Task: estimate the r²SCAN molecular dynamics result for one impact of a neutral 25 eV Ar atom on initially bare TiN(100), after 11.2 exchanges per nm² of N for 2 O (incident along the normal, aimed at a point 0.1 Å from the highest Ti atom, on a line that passes 0.10 Å from Ti at the top and 1.69 Å from O 0.4 Å above the top, slab at 0 K, at the moment of the greatest force on the projectile) (remark: one trajectory, not a mean).
Answer: force on the bombarding species 54.2 eV/Å, instantaneous distance of the projectile from the nearest titanium atom 1.53 Å, projectile position along the inward surface normal, with the highest host atom as zero -1.42 Å and kinetic energy carried by the projectile 5.23 eV

Q: What does B2GP-PLYP-D3(BJ)//ωB97X-D3(BJ) give for gaseous TePhCl (name: chloro(phenyl)tellurium) (remark: not checked against measurements)?
A: The vertical ionization potential is 8.12 eV, the adiabatic ionisation energy is 7.90 eV, the E(neutral) − E(anion) with both at the neutral equilibrium geometry is 0.63 eV and the EA_adiab is 1.68 eV.

Q: What does harmonic transition-state theory on RPBE//rev-vdW-DF2 give for the reaction Ru(PhEt)* + O* → Ru(cyclo[C(CHCH3)CHCHCHCHCH])* + OH* on Ru(10-11) (PhEt: ethylbenzene) (remark: an adsorbate's ring lies on the surface, and has nearly left its metal; the barrier may be too low, as DFT didn't follow the whole path)?
A: The log10 of the backward rate constant in site⁻¹ s⁻¹ at 300 °C and unit coverages is 7.6.

Task: estimate the PBEsol ΔSCF on r²SCAN+rVV10 geometries result for a C atom (bonded to 2 H and C, and to Ta of the surface; one of 2 alike) of intact adsorbed C2H4 on clean, distorted cubic TaN(100) surface (surface coverage 0.65 nm⁻²) (remark: not checked against measurements; the thin slab distorts; the surface is metastable, as it has a lower form; the slab is probably too thin, so it may be 0.4 eV off).
Answer: C 1s binding energy shift with respect to C bound to 2 H and another C in gaseous C2H4 (adsorbate-free surface's work function added) -4.21 eV

Task: estimate the r²SCAN+rVV10 result for an N atom (bonded to 2 C and Hf, and to Hf of the surface) of intact adsorbed Hf(NMe2)4 on hydroxylated monoclinic HfO2(-111) slab carrying 2.3 terminal OH groups, 2.3 bridging OH groups and 2.3 H2O molecules per square nanometer of surface (surface coverage 0.76 nm⁻²) (remark: at best metastable, as a reacted form is lower; a bond of the surface opens).
Answer: d_N-C 1.48 Å, d_N-Hf 2.23 Å, N–Hf bond length to the surface 2.40 Å and height along the surface normal, measured from the adsorbate-free slab's topmost heavy atom 0.5 Å

Task: estimate the HSE06 band edges on the r²SCAN+rVV10 line-up result for a Pca2_1 Hf0.5Zr0.5O2(001) ferroelectric capacitor with Si-terminated CoSi2(001) electrodes under short-circuit boundary conditions (8 cation planes thick, ordered alloy, fluorite-type CoSi2 strained to fit the film, abrupt single-domain model, polarization counted from cubic fluorite, with 1/2 F added for each outermost cation at its top interface, polarized toward the top interface) (remark: this method missed its lab check; the electrode is strained by up to 5.1%).
Answer: Schottky barrier for electrons Φ_Bn (P away from the contact) 1.96 eV, electron Schottky barrier height with polarization pointing toward the interface 1.94 eV, Φ_p (P pointing away from the interface) 3.79 eV and hole barrier height for polarization directed toward the interface 3.80 eV

Task: estimate the LDA result for an uncharged 180° wall between polar domains in NbOI2-structured monolayer NbOCl2 (at +4% strain along the metal-oxygen chain axis with the other axis held, started between two pairs of chains, two walls per 2 cells) (remark: not checked against measurements; the wall may be at a saddle, and functionals differ widely).
Answer: σ_DW (negative if stripe domains are more stable) 0.80 meV/Å and peak polar displacement between the walls normalised to that of the uniformly polarised layer 1

Q: What does BEEF-vdW on rev-vdW-DF2 geometries give for an ordered monolayer of the phosphonic acid C18H39O3P (R-PO(OH)2 → RPO3H* + ½ H2, R = octadecyl) on pristine (110) facet of Cu (3.19 molecules/nm², 2 per cell) (remark: not checked against measurements)?
A: The Φ_bare is 4.65 eV.

Task: estimate the HSE06 on r²SCAN+rVV10 geometries result for magnesium- and silicon-codoped wurtzite Al0.75Sc0.25N, with 2.08% and 2.08% of cation sites occupied, respectively (0 GPa, Al34Sc12SiMgN48 quasirandom supercell, single configuration) (remark: this method missed its lab check).
Answer: calculated energy gap (counting any defect levels) 4.77 eV

Task: estimate the r²SCAN+rVV10 on rev-vdW-DF2 geometries result for an ordered monolayer of the thiol C6HF5S (R-SH → RS* + H*, R = pentafluorophenyl, H* on a surface anion) on pristine anatase TiO2(101) (remark: not checked against measurements; a small difference, which magnifies errors).
Answer: ΔE per added molecule (2.07 → 2.58 molecules/nm², ΔE < 0 favorable) -1.7 eV and ΔE per added molecule (2.58 → 3.45 molecules/nm², ΔE < 0 favorable) -0.8 eV

Q: What does HSE06 give for Hf on Si's site next to Mg on Si's site in α-quartz SiO2 (P3221) (charge -1, spin 1/2, about C1 symmetry, nucleus: Mg with 4 O at 1.83 to 2.03 Å, part of the defect, 2.03 Å from the atom with the most spin) (remark: HSE06, which gave the structure, may spread the hole too far)?
A: The C_Q(²⁵Mg) is -22.1 MHz, the η_Q is 0.83, the Voronoi spin population of the atom is -0.006 electrons, the integrated s spin density inside the atomic PAW sphere is -0.002 electrons, the site-projected net spin of p character (PAW sphere) is -0.002 electrons and the d-orbital spin population in the atom's PAW sphere is -0.001 electrons.

Q: What does r²SCAN+rVV10 on rev-vdW-DF2 geometries give for an ordered monolayer of the carboxylic acid C7H6O2 (R-COOH → RCOO* + ½ H2, R = phenyl) on bare Nb(110) (remark: this kind of calculation missed its lab check; at one density or more, a carboxylate has bent over, and binds through its carbon too)?
A: The molecular areal density of lowest energy per molecule (candidates 3.72, 4.34 and 5.21) is 3.72 molecules/nm².